Simulation summary

When a Ga atom (bonded to 4 O; 3.78 Å from the defect) at an O vacancy holding one H (charge -1; as H on metal; the missing O was bonded to 1 In and 2 Zn; nearest metals In at 1.7 Å, Zn at 1.8 Å, Zn at 1.9 Å, Zn at 2.5 Å and Zn at 3.2 Å) in low-density amorphous InGaZnO4 (5.24 g/cm³) is calculated with DFT-r2SCAN (remark: such values missed their lab check; a learned potential made the glass; metals trap two of the electrons, and in HSE06 such forms are almost never as stable as charge +1), the gallium-71 quadrupolar coupling C_Q is 14.2 MHz and the quadrupolar asymmetry is 0.68.